Computed values

amorphous In-Zn oxide (In:Zn = 2:1), In atom (bonded to 6 O; 3.86 Å from the defect) at interstitial H (charge +1; as a hydroxyl; nearest metals Zn at 2.3 Å, In at 2.6 Å, In at 2.6 Å, Zn at 2.6 Å and In at 2.9 Å)
functional: r2SCAN
remark: such values missed their lab check, which had only other elements; a learned potential made the glass
C_Q(¹¹⁵In): -189 MHz
asymmetry parameter of the nuclear quadrupole interaction: 0.88

NiSi(111), Ni/Si-terminated: cyclo[C(CH$_{2}$CH$_{3}$)(SiI)CHCHCHCH]* → cyclo[C(CH$_{2}$CH$_{3}$)(Si)CHCHCHCH]* + I*
functional: optB88-vdW//rev-vdW-DF2
remark: the same calculation in rev-vdW-DF2 missed its lab check; the saddle has no imaginary mode on a rigid slab; the surface itself rearranges; the barrier may be too low, as DFT didn't follow the whole path
reaction barrier measured from the adsorbed reactant: 0.24 eV

rutile TiO$_{2}$ supercell (12 formula units) containing 1 oxygen vacancy and 2 Al substituting for Ti, one special quasirandom structure, stress-free, space group P1
functional: r2SCAN+rVV10
remark: not checked against measurements
Al effective coordination number: 4.9
largest deviation of Al from its ideal lattice site: 0.37 angstrom
largest deviation of O from its ideal lattice site: 0.20 angstrom

cation–anion codoped Pca2₁ Hf$_{0.5}$Zr$_{0.5}$O$_{2}$ (Ta on 3.12% of cation sites, N on 1.56% of anion sites), zero pressure, one Zr$_{16}$Hf$_{15}$TaO$_{63}$N SQS
functional: HSE06 on r2SCAN+rVV10 geometries
remark: not checked against measurements
calculated bandgap (counting any defect levels): 5.0 eV

amorphous In-Zn oxide (In:Zn = 1:3), nearest metal to an H on metal at an O vacancy holding two H (charge +2)
functional: r2SCAN ΔSCF
remark: not checked against measurements; a learned potential made the glass
intersite spread in the chemical shift of the Zn 2p photoelectron binding energy (1σ, restricted to the 4 sites where that atom is Zn): 0.29 eV

bilayer of a-Al$_{2}$O$_{3}$ on top of a-SiO$_{2}$, Al atom (bonded to 1 H at 1.66 Å and 5 O at 1.84 to 2.23 Å; bonded to the added H; 2.0 Å into the amorphous Al2O3 from the interface) at interstitial H (charge -1; 1.5 Å into the amorphous Al2O3 from the interface) in a stack
functional: HSE06 ΔSCF
remark: atoms' shifts narrowly missed their lab check; one small model of the interface; the frozen core made Al's shifts 12% off in test molecules
Al 2p chemical shift from the average binding energy in the bulk-like region of the amorphous Al$_{2}$O$_{3}$ in the absence of the defect: -0.58 eV

β-Si3N4 [P63/m], interstitial Si, charge -1, spin 1/2, about Cs symmetry, nucleus: N with 3 Si at 1.70 to 1.83 Å, 2.85 Å from the atom with the most spin, mean of 2 alike
functional: r2SCAN on HSE06 geometries
remark: in a test radical the isotropic part was over 25% off the all-electron value
isotropic hyperfine parameter A$_{iso}$ of ¹⁴N: 7.03 MHz
¹⁴N dipolar HFCC A$_{dip}$ (A∥ = A$_{iso}$ + 2A_dip): 2.46 MHz

gas-phase DEA reaction CHF$_{2}$I + e⁻ → CF$_{2}$I⁻ + H
functional: CCSD(T)//ωB97X-D3(BJ)
remark: not checked against measurements
thermochemical reaction threshold ΔE(0 K): 1.69 eV

polar orthorhombic (Pca21) HfO2 with Be on 3.12% of the cation sites and compensating vacancies on 1.56% of the O sites, (111) film at +2% biaxial strain, one quasi-random Hf31BeO63 cell
functional: r2SCAN
remark: not checked against measurements
⟨ε^S⟩, static relative permittivity: 24.1
out-of-plane static relative permittivity of the film, strain-clamped: 23.5
one third of the trace of the optical dielectric tensor: 4.60
static relative permittivity ε$_{r}$ along the long axis a at constant strain: 19.9
static dielectric constant along b at fixed strain: 26.1
ε$_{33}$^S (static, polar axis c): 26.2

pristine W(110), ordered monolayer of the sulfonic acid C8H18O3S (R-SO3H → RSO3* + ½ H2, R = octyl), surface density 4.04 molecules per nm², 2 in each cell
functional: r2SCAN+rVV10 on rev-vdW-DF2 geometries
remark: this kind of calculation missed its lab check; such changes were mostly too negative
work function shift ΔΦ on coating: -3.44 eV

MoN [Pnma], dissolved Co, rich limits set by the pure elements or spontaneous vacancies, ignoring other compounds
functional: RPBE on r2SCAN geometries
remark: the same calculation in r2SCAN missed its lab check; the perfect host can distort, which makes this less sure; this route is in doubt
Mo-rich equilibrium activation enthalpy of diffusion via V_Mo, with its most stable site as the zero of energy: 2.64 eV
N-rich equilibrium activation enthalpy of diffusion via V_Mo, with its most stable site as the zero of energy: 2.20 eV

HfZrO4 [P21], Mg on Hf's site, an ordered alloy
functional: r2SCAN
nearest-neighbour Mg–O distance, charge state +2: 2.01 angstrom
magnitude of the Mg displacement from its lattice site for defect charge +2: 0.35 angstrom

gaseous TeO2Cl, name: chlorodioxotellurium
functional: ωB97X-D3(BJ)
ZPVE: 0.148 eV

Cu (copper) [Fm$\bar{3}$m], As at a substitutional site (AsCu)
functional: PBEsol + defect scattering theory
residual resistivity per atomic percent in the dilute limit: 5.97 μΩ cm per at.%

reduced-density amorphous InGaZnO$_{4}$ (ρ = 4.75 g cm⁻³), In atom (bonded to 5 O; 2.84 Å from the defect) at an O vacancy (charge +2; the missing O was bonded to 3 In and 1 Ga; nearest metals In at 2.0 Å, Ga at 2.2 Å, In at 2.4 Å, In at 2.8 Å and Zn at 3.5 Å)
functional: HSE06 on r2SCAN geometries
remark: such values missed their lab check, which had only other elements; a learned potential made the glass
C_Q(¹¹⁵In): -124 MHz

gaseous Ru(MeCp)(dmpd), name: (2,4-dimethylpentadienyl)(methylcyclopentadienyl)ruthenium
functional: ωB97X-D3(BJ)
charge on the Ru atom from Hirshfeld population analysis (HPA): 0.34 e
Hirshfeld charge on the MeCp ligand: -0.10 e
Hirshfeld charge on the 2,4-dimethylpentadienyl ligand: -0.23 e

gas-phase DEA reaction MoCl$_{2}$(CO) + e⁻ → MoCl(CO)⁻ + Cl
functional: r2SCAN-D4//ωB97X-D3(BJ)
remark: not checked against measurements; a ground state's spin is unsure
thermochemical reaction threshold ΔE(0 K): 2.12 eV

polar Pca2₁ ZrO$_{2}$ containing Gd on 6.25% of cation sites together with compensating O-site vacancies on 1.56% of O sites, zero pressure, one Zr$_{30}$Gd$_{2}$O$_{63}$ SQS
functional: r2SCAN
⟨ε^S⟩, static relative permittivity: 27.2
static relative permittivity ε$_{r}$ along the long axis a at constant strain: 21.7
static dielectric constant along b at fixed strain: 28.0
ε$_{33}$^S (static, polar axis c): 31.9

Mo_i in amorphous Zn$_{2}$SiO$_{4}$, for q = +4, averaged over cells with only the lowest-energy site of each counted
functional: r2SCAN
remark: this method missed its lab check; a learned potential made the glass
minimum interatomic distance to Mo: 1.90 angstrom

gaseous Hf(NH2)(NMe2)3⁺, doublet, cation of: amidotris(dimethylamido)hafnium
functional: ωB97X-D3(BJ)
charge on the Hf atom from Hirshfeld population analysis (HPA): 0.78 e
Hirshfeld charge of the amido ligand: -0.13 e
minimum Hirshfeld fragment charge q(NMe₂) of one dimethylamido ligand: -0.02 e
maximum Hirshfeld charge among the dimethylamido ligands: 0.39 e
Hirshfeld spin on Hf: -0.01
Hirshfeld ρ$_{spin}$(NH2): 0.00

Nb (niobium metal) [Im$\bar{3}$m], Be at a substitutional site (BeNb)
functional: RPBE + defect scattering theory
residual resistivity per atomic percent in the dilute limit: 4.53 μΩ cm per at.%

intermediate state in In-N bond cleavage by HF(aq) in InN modeled as the cluster In(OH)$_{2}$(H$_{2}$O)-NHIn(OH)$_{2}$(H$_{2}$O), 3 further explicit waters, etchant at 1 mol/L, a path on which the metal first binds the new group; at this point: with the bond whole and a new group other than water on the metal
functional: B3LYP-D4/C-PCM
In–N distance to the leaving group: 2.205 angstrom
new In–F bond length: 2.096 angstrom
bond angle between the newly attached and departing groups: 91 deg

gas-phase dissociation MoCp2(OMe)2⁺ → MoCp2(OMe) + OCH3⁺ (rearranged)
functional: ωB97M-V//ωB97X-D3(BJ)
remark: not checked against measurements
reaction energy for dissociation at 0 K: 3.45 eV

bare Ru(0001) surface, loss peak (mostly the symmetric C-H stretch of CH3 bonded to C) in the infrared difference spectrum (after less before, reacting groups only, field normal to the surface, 20 cm-1 line width) of the step Et* + H* → C2H6 (earlier: C2H6 dissociates at a bond to H), computational cell 1.0 nm² in area
functional: r2SCAN+rVV10
remark: such values missed their lab check in r2SCAN+rVV10; the product may have lower forms
band position (harmonic approximation): 2998 cm^-1